Computed values

[r2SCAN] TaNb6C3N4 in Cm: lattice constant a = 7.714 Å, lattice constant b = 2.996 Å, lattice constant c = 13.49 Å
[HSE06] rhombohedral SnCr2ZnO6 in R3, rhombohedral: lattice constant a = 5.128 Å, lattice constant c = 13.74 Å